Calculated properties

At the r2SCAN+rVV10 level, a neutral H interstitial in marcasite FeS2 (Pnnm) (48-atom cell, Fe-rich) (remark: doubtful: it includes the strain energy of another functional's geometry) shows a formation enthalpy of 2.3 eV.